First-principles data

Task: estimate the ωB97M-V//PBE0-D3(BJ) result for the gas-phase reaction NbMe5 + NH3 → NbMe4(NH2) + CH4 (remark: not checked against measurements).
Answer: reaction enthalpy at 298 K -104.5 kJ/mol, Gibbs energy of reaction at 298 K and 1 bar -101 kJ/mol, Gibbs energy of reaction at 500 K and 1 bar -100 kJ/mol and Gibbs energy of reaction at 700 K and 1 bar -98 kJ/mol

Task: estimate the CCSD(T)//PBE0-D3(BJ) result for the gas-phase reaction Al(CH3CH(CH2)CH3)2(N(CH3)2) → Al(CH3CH(CH2)CH3)2 + N(CH3)2 (remark: not checked against measurements).
Answer: reaction enthalpy at 298 K 402.3 kJ/mol

Q: What does r²SCAN-D4//PBE0-D3(BJ) give for the gas-phase reaction Ge(hfac)2 + H2O → Ge(OH)(hfac) + Hhfac (hfac: hexafluoroacetylacetonato) (remark: not checked against measurements)?
A: The reaction enthalpy at 298 K is 20.2 kJ/mol.

Task: estimate the CCSD(T)//ωB97X-D3(BJ) result for the homogeneous gas-phase protolytic reaction between SiHCl3 and HCl producing SiCl4 and H2.
Answer: reaction enthalpy at 298 K -72.5 kJ/mol

Task: estimate the CCSD(T)//ωB97X-D3(BJ) result for the gas-phase protolysis RhCl(CO)2 + CH3CH(CH3)OH → Rh(CH3CH(CH3)O)(CO)2 + HCl (remark: the same calculation in ωB97M-V missed its lab check on transition metals' reaction enthalpies).
Answer: reaction enthalpy at 298 K 37.6 kJ/mol

Q: What does RPBE//PBE0-D3(BJ) give for the gas-phase reaction HfF3 → HfF2 + F (remark: not checked against measurements)?
A: The reaction enthalpy at 298 K is 639.9 kJ/mol.

Task: estimate the PBE0-D3(BJ)//ωB97X-D3(BJ) result for the gas-phase abstraction WCl6 + CH3 → WCl5 + CH3Cl (remark: the same calculation in ωB97M-V missed its lab check on transition metals' reaction enthalpies; strong spin-orbit coupling is left out).
Answer: reaction enthalpy at 298 K -131.6 kJ/mol

Task: estimate the r²SCAN-D4//PBE0-D3(BJ) result for the gas-phase reaction W(NtBu)2Et2 → W(NtBu)2HEt + C2H4 (remark: not checked against measurements).
Answer: reaction enthalpy at 298 K 122.9 kJ/mol

Task: estimate the r²SCAN-D4//PBE0-D3(BJ) result for the gas-phase reaction SiH3(NMe2) + HF → SiH3F + HNMe2 (remark: not checked against measurements).
Answer: reaction enthalpy at 298 K -79.3 kJ/mol

Q: What does r²SCAN-D4//ωB97X-D3(BJ) give for the gas-phase abstraction Co(tmeda)Cl2 + H → Co(CH3N(CH2)CH2CH2N(CH3)CH3)Cl2 + H2 (tmeda: tetramethylethylenediamine) (remark: the same calculation in ωB97M-V missed its lab check on transition metals' reaction enthalpies; spin-contaminated)?
A: The reaction enthalpy at 298 K is -117.0 kJ/mol.

Task: estimate the PW6B95-D3(BJ)//ωB97X-D3(BJ) result for the gas-phase abstraction Ti(N(CH3)2)4 + H → Ti(CH3NCH2)(N(CH3)2)3 + H2 (remark: the same calculation in ωB97M-V missed its lab check on transition metals' reaction enthalpies).
Answer: reaction enthalpy at 298 K -73.9 kJ/mol

Task: estimate the ωB97M-V//PBE0-D3(BJ) result for the gas-phase reaction BiH2(NH2) → BiH + NH3 (remark: not checked against measurements; spin-orbit coupling is treated only roughly).
Answer: reaction enthalpy at 298 K -30.1 kJ/mol, Gibbs energy of reaction at 298 K and 1 bar -64 kJ/mol, Gibbs energy of reaction at 500 K and 1 bar -86 kJ/mol and Gibbs energy of reaction at 700 K and 1 bar -107 kJ/mol

Q: What does r²SCAN-D4//PBE0-D3(BJ) give for the gas-phase reaction SiI(CH3)3 → C2H6 + SiICH3 (remark: not checked against measurements)?
A: The reaction enthalpy at 298 K is 253.9 kJ/mol.

Q: What does CCSD(T)//ωB97X-D3(BJ) give for MoF5 + SiH2 → Mo(SiH2F)F4 (insertion, gas phase) (remark: the same calculation in ωB97M-V missed its lab check on transition metals' reaction enthalpies)?
A: The reaction enthalpy at 298 K is -286.7 kJ/mol.

Task: estimate the PW6B95-D3(BJ)//ωB97X-D3(BJ) result for the reaction of AlH(CH3)2 with SiH2Cl2 to form AlH(SiHCl2)(CH3) and CH4 in the gas phase (remark: not checked against measurements).
Answer: reaction enthalpy at 298 K -10.2 kJ/mol

Q: What does ωB97M(2)//PBE0-D3(BJ) give for the gas-phase reaction Ti(NHEt)(NMe2)3 → TiH(NMe2)3 + HN=CHMe (remark: not checked against measurements)?
A: The reaction enthalpy at 298 K is 179.8 kJ/mol.

Q: What does PW6B95-D3(BJ)//ωB97X-D3(BJ) give for gas-phase ligand exchange between CuCl and SiH2I2 to form CuI and SiH2ClI (remark: not checked against measurements)?
A: The reaction enthalpy at 298 K is -57.2 kJ/mol.

Task: estimate the r²SCAN-D4//ωB97X-D3(BJ) result for the formation of OsO3(NH2)(OH) from OsO4 and NH3 via gas-phase addition (remark: not checked against measurements).
Answer: reaction enthalpy at 298 K 68.9 kJ/mol

Task: estimate the ωB97M-V//ωB97X-D3(BJ) result for the abstraction reaction Al(CH3)2Cl + CH3 → Al(CH3)2 + CH3Cl in the gas phase.
Answer: reaction enthalpy at 298 K 168.8 kJ/mol, Gibbs energy of reaction at 100 °C and 1 bar 168.6 kJ/mol, Gibbs energy of reaction at 200 °C and 1 bar 168.8 kJ/mol, Gibbs energy of reaction at 300 °C and 1 bar 169.3 kJ/mol and Gibbs energy of reaction at 400 °C and 1 bar 169.9 kJ/mol

Q: What does ωB97M-V//PBE0-D3(BJ) give for the gas-phase reaction Ge(NMe2)4 + H2O → Ge(NMe2)3(OH) + HNMe2 (remark: not checked against measurements)?
A: The reaction enthalpy at 298 K is -20.4 kJ/mol, the Gibbs energy of reaction at 298 K and 1 bar is -35 kJ/mol, the Gibbs energy of reaction at 500 K and 1 bar is -46 kJ/mol and the Gibbs energy of reaction at 700 K and 1 bar is -56 kJ/mol.

Task: estimate the CCSD(T)//ωB97X-D3(BJ) result for the gas-phase reaction MoOCl4 + Si(OCH3)(OSiH3)3 → MoO(CH3O)Cl3 + SiCl(OSiH3)3 (second reactant: a molecular model of a methoxy group; surface modeled: silica) (remark: not checked against measurements).
Answer: reaction enthalpy at 298 K -20.6 kJ/mol

Q: What does r²SCAN-D4//PBE0-D3(BJ) give for the gas-phase reaction SnH3(SMe) → SnH2 + MeSH (remark: not checked against measurements)?
A: The reaction enthalpy at 298 K is 137.0 kJ/mol.

Q: What does ωB97M-V//PBE0-D3(BJ) in PySCF give for the gas-phase reaction CoCp(CO)2 → CoCp(CO) + CO (remark: this method missed its lab check; unsure, as CCSD(T) disagrees)?
A: The reaction enthalpy at 298 K is 99.0 kJ/mol.

Q: What does CCSD(T)//PBE0-D3(BJ) give for the gas-phase reaction ZnEt2 + NH3 → ZnEt(NH2) + C2H6 (remark: not checked against measurements)?
A: The reaction enthalpy at 298 K is -47.3 kJ/mol.